Computed values

Zn3Be2SiP2Se4 (Cm) by r2SCAN meta-GGA => density 4.36 g/cm³, energy above competing phases 77 meV/atom, cohesive energy 3.45 eV/atom
MgGeO3 (magnesium metagermanate) (C222_1) by r2SCAN meta-GGA => density 3.46 g/cm³, energy above competing phases 135 meV/atom, cohesive energy 5.04 eV/atom; vs lab value: MgGeO3 (ilmenite, R-3): density = 4.97 g/cm³
Zn4O2NF (Cmcm) by r2SCAN meta-GGA => density 5.17 g/cm³, energy above competing phases 31 meV/atom, cohesive energy 3.45 eV/atom
Bi2O3 (bismuth oxide) (C2/c) by r2SCAN meta-GGA => density 9.74 g/cm³, energy above competing phases 95 meV/atom, cohesive energy 3.81 eV/atom; vs lab value: Bi2O3 (P21/c): cohesive energy = 1735.6 kJ/mol, or 3.5977 eV per atom (298 K, standard enthalpy of atomisation); Bi2O3 (α (bismite), P21/c): density = 9.371 g/cm³ (X-ray)
GeTe (germanium telluride) (R3m) by vdW-DF-cx => density 5.87 g/cm³, energy above competing phases 80 meV/atom, states at Fermi level 0.11 per eV per atom; vs lab value: GeTe (rhombohedral, low-temperature, R3m): density = 6.2 g/cm³ (experimental density)
Ga2SbAs3 (R3m), without spin polarization by r2SCAN+rVV10 => density 5.70 g/cm³, cohesive energy 3.25 eV/atom
Sc2SiTe5 (P-31m) by r2SCAN+rVV10 => density 5.16 g/cm³, energy above competing phases 61 meV/atom, cohesive energy 4.11 eV/atom, states at Fermi level 0.27 per eV per atom
In2GdO4 (Cm) by r2SCAN meta-GGA => density 7.20 g/cm³, energy above competing phases 46 meV/atom, cohesive energy 5.27 eV/atom, states at Fermi level 0.04 per eV per atom